Calculated properties

[r²SCAN] Pd2In2Ga (P-3m1), (11-20) surface: specific surface energy = 1.00 J m⁻²
[r²SCAN] As2 Rb2 Zr1 (Ibam, no. 72): formation energy from the elements = -0.87 eV per atom
[r2SCAN+D3] LiBe5NOF12 (C2): calculated band gap Eg = 2.82 eV
[anisotropic Eliashberg theory in r2SCAN] B4 Li1 Mg1 (P6/mmm, no. 191), spin-orbit: if heavy: anisotropic Migdal–Eliashberg critical temperature Tc (r²SCAN, SOC-corrected where applicable) = 37.3 K